First-principles data

Formula	Symmetry	Case	Functional	Remark	Result	expt.
Bi4Ag11MgSe16	#119	-	rev-vdW-DF2	-	mean density of states in a window of roughly ±0.4 eV centred on EF 0.565 states/eV per atom	-
Ni3Pd4Co	#156	(11-20)-oriented surface, 6.6 Å thin film	HSE06	-	calculated band gap Eg 0.00 eV	-
InAgS2	#160	Sn dopant on an In site, Sn doping level: 14.3%	HSE06	-	calculated width of the largest electronic gap close to EF 1.073 eV; calculated occupied-unoccupied gap 0.000 eV	undoped InAgS2 (chalcopyrite, I-42d): band gap 1.9 eV (298 K, low-temperature form)
Mg4PdAu2	R-3m	(0001) surface, 7.3 Å film	r2SCAN	doubtful	mean density of states in a window of roughly ±0.2 eV centred on EF 0.393 states/eV per atom	-
ordered Ga0.6Al0.4As0.6Sb0.4	#8	Si dopant on an As site (next to 1 Al and 3 Ga), site fraction 1/9	PBEsol	doubtful	substitutional energy 1.18 eV	-
AlSr3O4H	#140	-	B1WC	-	calculated width of the largest electronic gap close to EF 5.841 eV; calculated occupied-unoccupied gap 5.841 eV	-
ordered NaBr0.2I0.8	#139	(110)-oriented surface, 12.7 Å thin film	LDA	-	VBM depth below vacuum 6.34 eV	-
SrTe	#194	(10-10)-oriented surface, 11.9 Å thin film	LDA	doubtful: it includes the strain energy of another functional's geometry	surface energy 0.52 J m-2	-
NiSb2	#205	(001)-oriented surface, 9.3 Å thin film	HSE06	-	calculated band gap Eg 0.00 eV	-
ordered Ga0.25Al0.75As0.75Sb0.25	#38	Cd dopant on an Al site (next to 2 As and 2 Sb), site fraction 1/12	r2SCAN+SOC	doubtful	substitutional energy 1.24 eV	-
La2ZnGa2	C2/m	-	SevenNet-0 (machine-learned potential)	without LO-TO splitting	highest-frequency Γ mode without LO–TO splitting 166 cm-1	-
HfNb4MoN6	R3	P substituting for N (site 1 of 2), 1 in 24	r2SCAN	-	lattice parameter a 5.188 angstrom; c-axis length 16.87 angstrom; average bond length at the dopant site (6 nearest neighbors) 2.351 angstrom; ΔV_atom/V_atom 2.168 %	-